Calculated properties

Within DFT (r2SCAN), Pd3Te2 (space group R32) is found to have a mass per unit volume of 8.86 g/cm³, a formation energy ΔE_cp relative to the most competing phases of -70 meV per atom, a cohesive energy of 3.77 eV per atom and a density of states at the Fermi level of 0.34 per eV per atom. In the lab, Pd3Te2 (Rh3Te2 type, Cmcm) shows a density of 9.87 g/cm³ (X-ray density, X-ray diffraction).

Y6WO12 (space group R-3) was studied in DFT (r2SCAN), where its mass per unit volume equals 5.89 g/cm³, its formation energy ΔE_cp relative to the most competing phases equals -17 meV per atom and its cohesive energy equals 7.14 eV per atom. Measurements on Y6WO12 (Fm-3m) find a density of 6000 kg/m³.

Fe3AlC (space group R-3m) was studied in DFT (r2SCAN), where its mass per unit volume equals 6.18 g/cm³, its formation energy ΔE_cp relative to the most competing phases equals 114 meV per atom, its cohesive energy equals 5.07 eV per atom and its density of states at the Fermi level equals 0.64 per eV per atom.

Within r2SCAN+rVV10, SrGeO3 (space group P-1) is found to have a mass per unit volume of 4.31 g/cm³, a formation energy ΔE_cp relative to the most competing phases of 35 meV per atom and a cohesive energy of 5.45 eV per atom. As measured, SrGeO3 (triclinic, P-1) has a density of 4.47 g/cm³ (direct density measurement).

Within DFT (r2SCAN), La3V2N6 (space group I4/mmm) is found to have a mass per unit volume of 6.58 g/cm³, a formation energy ΔE_cp relative to the most competing phases of -140 meV per atom, a cohesive energy of 6.07 eV per atom and a density of states at the Fermi level of 0.25 per eV per atom.

ScBr3 (space group R-3) was studied in r2SCAN+rVV10, where its mass per unit volume equals 3.95 g/cm³, its formation energy ΔE_cp relative to the most competing phases equals -342 meV per atom and its cohesive energy equals 4.12 eV per atom. Measurements on it find a density of 3.91 g/cm³ (293 K) and a cohesive energy of 3.68 eV per atom (heats of formation).

ScAcO3 (space group R-3c) was studied in DFT (r2SCAN), where its mass per unit volume equals 7.67 g/cm³, its formation energy ΔE_cp relative to the most competing phases equals 7 meV per atom and its cohesive energy equals 7.03 eV per atom.

ThSnB (space group P63/mmc) was studied in DFT (PBE), where its mass per unit volume equals 9.65 g/cm³, its formation energy ΔE_cp relative to the most competing phases equals 597 meV per atom, its cohesive energy equals 5.22 eV per atom and its density of states at the Fermi level equals 0.79 per eV per atom.

Within DFT (r2SCAN), KNbMoO6 (space group R3m) is found to have a mass per unit volume of 4.38 g/cm³, a formation energy ΔE_cp relative to the most competing phases of 65 meV per atom and a cohesive energy of 5.77 eV per atom.

alumotantite (AlTaO4) was studied in DFT (r2SCAN), where its mass per unit volume equals 7.52 g/cm³, its formation energy ΔE_cp relative to the most competing phases equals -27 meV per atom and its cohesive energy equals 7.03 eV per atom. Measurements on it find a density of 7.47 g/cm³ (alumotantite).

Within DFT (r2SCAN), NaLiCa2Cl6 (space group R3) is found to have a mass per unit volume of 2.16 g/cm³, a formation energy ΔE_cp relative to the most competing phases of 14 meV per atom and a cohesive energy of 3.92 eV per atom.

Within DFT (r2SCAN), ZrCuSi2 (space group P4/nmm) is found to have a mass per unit volume of 5.66 g/cm³, a cohesive energy of 5.27 eV per atom and a density of states at the Fermi level of 0.36 per eV per atom.

glaserite-type Rb3Lu(PO4)2 was studied in DFT (r2SCAN), where its mass per unit volume equals 4.63 g/cm³, its formation energy ΔE_cp relative to the most competing phases equals -39 meV per atom and its cohesive energy equals 5.36 eV per atom.

Within r2SCAN+rVV10, Na2TlSbSe3 (space group P213) is found to have a mass per unit volume of 5.17 g/cm³ and a cohesive energy of 2.96 eV per atom.

Within r2SCAN+rVV10, La6InGa (space group Pm) is found to have a mass per unit volume of 6.57 g/cm³, a formation energy ΔE_cp relative to the most competing phases of 51 meV per atom, a cohesive energy of 4.22 eV per atom and a density of states at the Fermi level of 1.04 per eV per atom.

tetragonal CsAgCl2 was studied in DFT (r2SCAN), where its mass per unit volume equals 4.09 g/cm³, its formation energy ΔE_cp relative to the most competing phases equals -7 meV per atom and its cohesive energy equals 3.01 eV per atom.

LaPaN2Se (space group P3m1) was studied in r2SCAN+rVV10, where its mass per unit volume equals 8.16 g/cm³, its formation energy ΔE_cp relative to the most competing phases equals 31 meV per atom and its cohesive energy equals 6.76 eV per atom.

Li4MoO5 (space group Cc) was studied in DFT (r2SCAN), where its mass per unit volume equals 3.86 g/cm³, its formation energy ΔE_cp relative to the most competing phases equals 24 meV per atom and its cohesive energy equals 4.89 eV per atom.

Within DFT (r2SCAN), NaAg2PS4 (space group I-42m) is found to have a mass per unit volume of 3.68 g/cm³, a formation energy ΔE_cp relative to the most competing phases of 0 meV per atom and a cohesive energy of 3.28 eV per atom.

Within DFT (r2SCAN), InThSe (space group P4/nmm) is found to have a mass per unit volume of 8.79 g/cm³, a formation energy ΔE_cp relative to the most competing phases of 42 meV per atom, a cohesive energy of 4.87 eV per atom and a density of states at the Fermi level of 0.51 per eV per atom.

Within r2SCAN+rVV10, CsAgI2 (space group Cmcm) is found to have a mass per unit volume of 5.16 g/cm³, a formation energy ΔE_cp relative to the most competing phases of 7 meV per atom and a cohesive energy of 2.75 eV per atom.

TiAl (space group Cmcm) was studied in DFT (r2SCAN), where its mass per unit volume equals 3.80 g/cm³, its cohesive energy equals 4.53 eV per atom and its density of states at the Fermi level equals 0.716 per eV per atom. In the lab, TiAl (L1_0, P4/mmm) shows a cohesive energy of 4.51 eV per atom. In the lab, TiAl (P4/mmm) shows a density of 3.91 g/cm³.

Within DFT (PBEsol), YPt2In (space group Fm-3m) is found to have a mass per unit volume of 13.07 g/cm³ and a density of states at the Fermi level of 0.44 per eV per atom.

B2 ScRu (space group Pm-3m) was studied in r2SCAN+rVV10, where its mass per unit volume equals 7.52 g/cm³, its formation energy ΔE_cp relative to the most competing phases equals -39 meV per atom, its cohesive energy equals 6.00 eV per atom and its density of states at the Fermi level equals 0.76 per eV per atom. Experiment gives it a density of 7.4 g/cm³ (B2).

Si4OCl4 (space group Amm2) was studied in r2SCAN+D4, where its mass per unit volume equals 1.92 g/cm³ and its formation energy ΔE_cp relative to the most competing phases equals 227 meV per atom.

PtHfSe2S2 (space group P2/m) was studied in r2SCAN+D4, where its mass per unit volume equals 7.25 g/cm³ and its formation energy ΔE_cp relative to the most competing phases equals 138 meV per atom.

Within r2SCAN+D4, alpha-TiNI (space group Pmmn) is found to have a mass per unit volume of 4.96 g/cm³.

RhPS (space group P213) was studied in r2SCAN+rVV10, where its mass per unit volume equals 6.11 g/cm³, its formation energy ΔE_cp relative to the most competing phases equals 16 meV per atom and its cohesive energy equals 5.02 eV per atom. Measurements on RhPS (pyrite type) find a density of 6.14 g/cm³ (298 K, X-ray density).

HfPd5 (space group P-62m) was studied in DFT (r2SCAN), where its mass per unit volume equals 12.64 g/cm³, its formation energy ΔE_cp relative to the most competing phases equals 39 meV per atom, its cohesive energy equals 5.08 eV per atom and its density of states at the Fermi level equals 0.26 per eV per atom.

Within DFT (PBEsol), Mg3Ir2H4 (space group Cmmm) is found to have a mass per unit volume of 7.94 g/cm³ and a density of states at the Fermi level of 0.08 per eV per atom.

H5O2F (space group C2) was studied in DFT (r2SCAN), where its mass per unit volume equals 1.36 g/cm³, its formation energy ΔE_cp relative to the most competing phases equals 14 meV per atom and its cohesive energy equals 3.49 eV per atom.

NbSe (space group P-6m2) was studied in r2SCAN+rVV10, where its mass per unit volume equals 8.07 g/cm³, its formation energy ΔE_cp relative to the most competing phases equals 199 meV per atom, its cohesive energy equals 5.45 eV per atom and its density of states at the Fermi level equals 0.67 per eV per atom.